First-principles data

Formula; System; Method; Energy relative to the unstrained cell [meV/atom]; Mean in-plane stress, positive in tension [GPa]
zinc-blende gallium nitride; under biaxial strain of +1.6% in the (001) plane; GGA-PBE; 4.523; 3.718